DFT results

r²SCAN+U gives orthorhombic Li2CoGaF8 in Cmmm, orthorhombic a minimum Co–F interatomic distance of 1.82 Å, a minimum Ga–F interatomic distance of 1.84 Å and a minimum Li–F interatomic distance of 1.96 Å.